We ran r2SCAN+rVV10 on a gain peak (mostly the C-H stretch of CH bonded to two C and Hf; the higher in wavenumber of 2 such) in the infrared difference spectrum (after less before, reacting groups only, field normal to the surface, 20 cm-1 line width) of the step O-H* + HfCp2Cl2 → O-Hf(C5H5)2Cl* + HCl on α-cristobalite SiO$_{2}$(101) surface with 4.9 single silanol groups per nm² (in-plane cell area of 1.6 nm²) (remark: not checked against measurements; the product may have lower forms) and found that its infrared intensity gained (per cell, as that of one line of the same height) is 6.7 km/mol.